Computed values

crystal	case	functional	remark	core-level N 1s binding-energy shift (relative to N bonded to 2 C and In in gaseous In(NMe2)3) [eV]
pristine am-InGaZnO4 surface	N atom (bonded to 2 C and In, and to In of the surface) of intact adsorbed In(NMe2)3, coverage = 0.86/nm2	PBEsol ΔSCF on r²SCAN+rVV10 geometries	not checked against measurements; one small patch, and a learned potential made the glass	0.83